Simulation summary

Mn2Cl2BrI (Cm, #8), neutral Mn_i, 24-atom cell; DFT-LDA (remark: doubtful: the moment doesn't fit the electron count, so bands are partly filled on this k-mesh); total spin moment ms of the cell 4.24 Bohr magnetons; largest local spin magnetic moment μ_spin 4.138 Bohr magnetons